{"compound": "FeRu4In5", "space_group": "P4/mmm", "system": "at 7.5 GPa", "method": "AM05", "density of states within about 0.2 eV of the Fermi level [states/eV per atom]": 1.088, "spin polarisation near the Fermi level [%]": -26.89, "largest spin moment on one atom [μB]": 1.961}
{"compound": "Hf2NbMo3", "space_group": "R-3m", "system": "-2% isotropic strain within the (0001) plane", "method": "PBEsol", "density of states within about 0.2 eV of the Fermi level [states/eV per atom]": 0.599, "energy relative to the unstrained cell [meV/atom]": 15.66, "mean in-plane stress, positive in tension [GPa]": -6.885}
{"compound": "TiScBr6", "space_group": "R-3", "method": "GAM", "density of states within about 0.2 eV of the Fermi level [states/eV per atom]": 0.731, "spin polarisation near the Fermi level [%]": 100, "largest spin moment on one atom [μB]": 0.997}
{"compound": "GaAlNBi", "space_group": "Pmn21", "system": "+2.4% isotropic strain within the (010) plane", "method": "HSE06+D3(BJ)", "density of states within about 0.2 eV of the Fermi level [states/eV per atom]": 0.261}
{"compound": "Ir2Ni4In2C", "space_group": "P4/mmm", "method": "SCAN+rVV10", "density of states within about 0.2 eV of the Fermi level [states/eV per atom]": 0.372}
{"compound": "Cd4SnSe5", "space_group": "I4/mmm", "system": "+1.5% uniaxial strain parallel to [110]", "method": "HSE06", "density of states within about 0.2 eV of the Fermi level [states/eV per atom]": 0.086}
{"compound": "Ba4Ni", "space_group": "Fdd2", "method": "PBEsol", "density of states within about 0.2 eV of the Fermi level [states/eV per atom]": 0.871}
{"compound": "MnPd", "space_group": "P4/mmm", "method": "EV93", "remark": "not the ground state", "density of states within about 0.2 eV of the Fermi level [states/eV per atom]": 0.373, "mean Fermi velocity [10⁵ m/s]": 6.653, "spin polarisation near the Fermi level [%]": -30.64, "largest spin moment on one atom [μB]": 3.945, "expt.": "MnPd (CuAuI type, P4/mmm): ordered moment = 4.4 μB (for Mn, 298 K, neutron diffraction)"}